Within PET-OMat-S (machine-learned potential), Co3Ni2Si10 (C2/m, #12) (remark: without LO-TO splitting) is found to have a top optical phonon of 387 cm⁻¹. VSnAs2Cl2 (P2/m) (at 0.5 GPa) was studied in rVV10, where its volume equals 22.6 Å³ per atom.